DFT results

[r²SCAN+rVV10] Si(100)-2×1 surface saturated with H–Si–Si–OH dimers, all oriented the same way within a row, Co atom (in C3HCoNO4; bonded to 3 C and N, and to Si of the surface) of reacted Co(CO)3(NO) (turned into C3HCoNO4 (with H from the slab, on Si)), 0.85 nm⁻² coverage (remark: the surface is metastable, as it has a lower form; other products may be lower): distance from Co to its nearest bonded C neighbour = 1.72 Å, distance from Co to its farthest bonded C neighbor = 1.77 Å, internuclear distance of the cobalt-nitrogen bond = 2.03 Å, r(Co_ads–Si_surf) = 2.25 Å, vertical distance above the highest heavy atom of the adsorbate-free surface = 0.7 Å